Ba2GaTaO6 (space group Fm-3m) was studied in hybrid DFT (HSE06), where its computed minimum vertical gap between the valence and conduction bands equals 5.52 eV.
LiPb2NbO5 (space group P4mm) was studied in hybrid DFT (HSE06), where its computed minimum vertical gap between the valence and conduction bands equals 3.12 eV.
Measurements on LiBO2 (P21/c) find a density of 2.18 g/cm³. LiBO2 (space group P21/c) (no spin) was studied in r²SCAN+rVV10, where its theoretical density equals 2.27 g/cm^3 and its crystal binding energy relative to isolated atoms equals 5.97 eV/atom.
BaS4O13 (space group C2/c) was studied in DFT (r2SCAN), where its computed energy gap equals 5.73 eV.